Simulation summary

1. diamond cubic Si, vacancy–Zn complex (Vac(Si)–Zn(Si)), charge -2, spin 1, about C3v symmetry, nucleus: Si with 3 Si at 2.33 to 2.36 Å and 1 Zn at 2.38 Å, 4.33 Å from the atom with the most spin, mean of 3 alike: r2SCAN on HSE06 geometries (remark: the isotropic part lacks core polarization) isotropic HFCC of ²⁹Si -12.3 MHz, ²⁹Si anisotropic HFCC A_aniso (A∥ = A_iso + 2A_aniso) -2.20 MHz